Simulation summary

* tetragonal In₂SnS (indium tin sulfide) (space group I4̄2d), negative charge carriers (e⁻): HSE06 + spin-orbit coupling Seebeck coefficient at 900 K (doping 1e+18 per cm³) -124 μV/K, Seebeck coefficient at 900 K (doping 1e+19 per cm³) -106 μV/K
* tetragonal Bi₂O₂Te (space group I4/mmm), holes: HSE06 + spin-orbit coupling Seebeck coefficient at 900 K (doping 1e+18 per cm³) -20 μV/K, Seebeck coefficient at 900 K (doping 1e+19 per cm³) -8 μV/K, Seebeck coefficient at 900 K (doping 1e+20 per cm³) 93 μV/K, Seebeck coefficient at 900 K (doping 1e+21 per cm³) 80 μV/K